amorphous InGaZnO4 (cooled at 270 K/ps), O atom (bonded to 2 In and 1 Ga; 2.63 Å from the defect) at an O vacancy (charge 0; the missing O was bonded to 1 In and 2 Ga; nearest metals Ga at 1.4 Å, Ga at 1.5 Å, In at 2.3 Å, In at 3.3 Å and In at 3.7 Å) by HSE06 on r2SCAN geometries (remark: such values missed their lab check; a learned potential made the glass; includes a lasting rearrangement of the glass) -> quadrupole coupling C_Q of ¹⁷O 4.45 MHz